Computed values

With DFT-PBEsol, we obtain for Y4Au3Zn (P4/mmm) a N(E) within ~0.4 eV of E_F of 0.703 states/eV per atom. Calculations on Zn2MnNbO6 (P1) with r2SCAN+rVV10 yield an E_f of -2.21 eV atom⁻¹. Calculations on WN2(11-20) surface (P6_422) (film thickness 6.8 Å) with DFT (LDA) (remark: doubtful: it includes the strain energy of another functional's geometry) yield a surface energy γ of 2.79 J/m^2. Calculations on the (10-10) surface of Mo2C (P-31m) (9.0 Å film) with r2SCAN+SOC yield a N(E) within ~0.2 eV of E_F of 0.778 states/eV per atom. Calculations on K2Cd2STeSe (Cm) with DFT-HSE06 (remark: doubtful: it includes the strain energy of another functional's geometry) yield an energy of mixing ΔE_mix (reference states: K2Cd2STe2 and K2Cd2SSe2, both in space group C2/m) of 5.955 meV atom⁻¹. With PET-OMat-S (machine-learned potential), we obtain for the neutral Zr vacancy (site 1 of 7) in Zr7C3N4 (Cm) (relative to the pure elements, supercell of 42 atoms) a ΔE_f of 5.63 eV. With DFT-r2SCAN, we obtain for As on the Se site (2-fold site) in a sheet of SbGaSe2Te (1/8 substitution) (remark: doubtful: the cells may differ in a second way, such as a distortion that only some of them made, so their differences needn't come from the stated change) an energy of substitution of 1.26 eV. Calculations on Na substituting for Ca in CaCuF5 (C2/c) (1 in 4) with WC (remark: not the ground state; doubtful: the moment doesn't fit the electron count, so bands are partly filled on this k-mesh) yield a calculated gap between the highest occupied and lowest unoccupied levels of 0.000 eV. Calculations on a neutral Sb self-interstitial in CaSb3 (C2/m) (32-atom simulation cell) with r2SCAN+rVV10+SOC yield a N(E) within ~0.4 eV of E_F of 0.268 states/eV per atom. With DFT-HSE06, we obtain for Ba2SrIn2As4(0 1 0) surface (C2/m) (film thickness 8.7 Å) a calculated E_g^dir of 0.299 eV. With DFT-r2SCAN, we obtain for PtPd4Cu4(1 1 0) surface (I4/mmm) (film thickness 11.4 Å) a work function Φ of 4.93 eV. With DFT-r2SCAN, we obtain for InGa4As3Sb2(11-20) surface (R3m) (film thickness 4.2 Å) a surface energy γ of 0.46 J/m^2.